Computed values

Within Boltzmann equation in r2SCAN+U, SnVO$_4$ (space group I4$_1$md, #109) (temperature: 300) is found to have a mean width of the phonons, as a share of their frequency, at 300 K by the Boltzmann equation in r2SCAN+U of 4.28 % and a share of the lattice thermal conductivity that is tunnelling between modes at 300 K by the Boltzmann equation in r2SCAN+U of 16.42 %.